{"formula": "Al1 Pt1(1 1 0)", "sg": "P4/mmm, No. 123", "case": "t_film = 13.7 Å", "xc": "GGA-PBEsol", "E_vac − EF [eV]": 5.01}